Simulation summary

formula; symmetry; system; method; remark; computed bandgap energy [eV]
ThRhAs; P4̄3m; -; HSE; -; 0.0
YMnFeSi2; F222; at 12 GPa; SOGGA; -; 0.0
AsNO; I2₁2₁2₁; -; DD-r²SCANH; -; 5.2
NiAgPd2In2; P3m1; +1% biaxial strain in the (11-20) plane; HISS; -; 0.0
LiBaOH; P4/nmm; -; DSH; -; 4.2
CH₅NSe₂; Pc; at 4 GPa; DFT-LDA; -; 0.4
L21 Ni₂CuSn; -; +4.5% shear strain between [110] and [001]; HSEsol; -; 0.0
Sc₂In₂Al₃N₇; Cm; -2.4% uniaxial strain along [010]; HSE; -; 3.0
Sr₂FeCuO₄; C2/m; at 3 GPa; PBE0; -; 3.2
Pb₃CdSe₄; P4/mmm; +2% biaxial strain in the (100) plane, other dimensions held; MS2; doubtful: the gap is so narrow that the bands may be crossed or inverted; 0.1
LiAlSiGeO₆; P2; -; HSE; -; 6.3
SnMo₃S₆Te₂; P3m1; -; HSE06+D3(BJ); -; 0.0
Ta₅Cr₂; R3̄m; -1.5% biaxial strain in the (0001) plane; optPBE-vdW; -; 0.0
TiCr₃C₂N₂; C2/m; on the lattice of HfCr3C2N2; r²SCAN; -; 0.0
Cd₂Zn₄S₅Te; P3; -; GGA-PBEsol; -; 1.5
Te₂SeSO₈; Cm; -2.4% uniaxial strain along [100]; DD-r²SCANH; -; 5.0